Computed values

We ran HSE06 on a (110)-oriented slab of Ti2TaMo3 (roughly 9 Å in thickness, outermost Ti sites occupied by Zr) and found that its electron work function is 4.4 eV.
When cubic Ca4Po3Te (space group Pm-3m) is calculated with GAM, the ε∞ (isotropic average) is 7.464, the zero-frequency electronic refractive index (directional average) is 2.732 and the linear birefringence (e-ray index minus o-ray index) is 0.000.
We ran PBEsol+DMFT on triclinic Cs2Ti2TeSe3 (space group P1) (remark: doubtful: the run may have ended in a false, metastable or unconverged electronic or spin state) and found that its largest long-lived d-shell local moment in the paramagnetic state is 0.959 μ_B and its largest equal-time local magnetic moment of any d shell is 1.676 μ_B.
We ran r²SCAN+SOC on substitutional antimony on the germanium site (Sb_Ge) in hexagonal Y5Ge3 (space group P63/mcm) (1 out of 12) and found that its substitutional energy is -0.4 eV.
When the neutral hydrogen interstitial (H_i) in tetragonal La5GeSe4 (space group I4/m) (30-atom simulation cell, with respect to the elemental phases) is calculated with HSE06 (remark: doubtful: it includes the strain energy of another functional's geometry), the defect formation energy is 0.0 eV.
We ran optB88-vdW on orthorhombic Sr2Ag2AsSb (space group Amm2) and found that its DOS near EF (about ±0.4 eV) is 0.065 states/eV per atom.
We ran PBEsol on a neutral F interstitial in ZnCN2 (space group R-3m) (32-atom cell) (remark: doubtful) and found that its net μ_spin per cell is 0.499 μ_B and its maximum site-projected spin moment is 0.103 μ_B.
When hexagonal CuZnAs (space group P63mc) is calculated with PBEsol, the K0 is 82 GPa.
We ran r2SCAN on the (110) surface of orthorhombic Sr2Zn3 (space group Cmce) (film thickness 5.0 Å) and found that its DOS near EF (about ±0.2 eV) is 0.727 states/eV per atom.
We ran r2SCAN on the (100) surface of tetragonal Ta4Cr (space group I4/m) (film thickness 3.6 Å) and found that its mean NN distance is 2.676 Å, its slab thickness between the outermost nuclei is 2.264 Å and its shortest interatomic distance d_min is 2.625 Å.
When substitutional magnesium on the iron site (Mg_Fe) in monoclinic Cs4Fe2O5 (space group C2/c) (1 out of 8) is calculated with r2SCAN (remark: not the ground state), the calculated maximum bandgap in the neighbourhood of the Fermi energy is 0.638 eV and the calculated ε(lowest unoccupied) − ε(highest occupied) is 0.535 eV.
We ran r²SCAN+SOC on a neutral vacancy on the tantalum sublattice (V_Ta) (3-fold site) in trigonal Ta3Mo3Al2C4 (space group P-3m1) (48-site supercell) (remark: doubtful: the cells may differ in a second way, such as a distortion that only some of them made, so their differences needn't come from the stated change) and found that its DOS near EF (about ±0.4 eV) is 0.417 states/eV per atom.